Simulation summary

According to HSE, O vacancy with added S near the amorphous ZrO2/amorphous Al2O3 interface (at a depth of 0.1 Å in amorphous Al2O3 from interface 1) (remark: one site in one model; includes a wider rearrangement of the stack; a lower structure may be missing; the passivant doesn't stay bonded at the defect; an unsure charge correction; not checked against measurements) has a binding energy (positive if bound) relative to a free S atom (Fermi level at the VBM of amorphous ZrO2) of 9.58 eV. According to HISS, O vacancy with added S near the amorphous Al2O3/amorphous InGa3Zn2O8 interface (at a depth of 0.7 Å in amorphous Al2O3 from interface 1) (remark: one site in one model; a lower state of another sort isn't counted; a lower structure may be missing; the passivant doesn't stay bonded at the defect; includes a wider rearrangement of the stack; an unsure charge correction; not checked against measurements) has a binding energy (positive if bound) relative to a free S atom (Fermi level at the VBM of amorphous InGa3Zn2O8) of 11.88 eV and a binding energy (positive if bound) relative to a free S atom (Fermi level at mid-gap of amorphous InGa3Zn2O8) of 4.26 eV. According to r²SCAN, O vacancy with added S near the amorphous HfO2/amorphous In2O3 interface (at a depth of 6.5 Å in amorphous In2O3 from interface 1) (remark: one site in one model; a lower structure may be missing; not checked against measurements) has a binding energy (positive if bound) relative to a free S atom (Fermi level at the VBM of amorphous In2O3) of 1.56 eV, a binding energy (positive if bound) relative to a free S atom (Fermi level at mid-gap of amorphous In2O3) of 2.69 eV and a binding energy (positive if bound) relative to a free S atom (Fermi level at the CBM of amorphous In2O3) of 3.81 eV. According to HSE, O vacancy with added S near the amorphous HfO2/amorphous SiO2 interface (at a depth of 0.3 Å in amorphous HfO2 from interface 1) (remark: one site in one model; a lower structure may be missing; the passivant doesn't stay bonded at the defect; includes a wider rearrangement of the stack; an unsure charge correction; not checked against measurements) has a binding energy (positive if bound) relative to a free S atom (Fermi level at the VBM of amorphous HfO2) of 8.31 eV. According to r²SCAN, O vacancy with added S near the amorphous SiO2/amorphous InGaZnO4 interface (at a depth of 6.4 Å in amorphous InGaZnO4 from interface 1) (remark: one site in one model; a nearby site is lower; a lower state of another sort isn't counted; a lower structure may be missing; includes a wider rearrangement of the stack; not checked against measurements) has a binding energy (positive if bound) relative to a free S atom (charge +2 before and after) of 3.04 eV.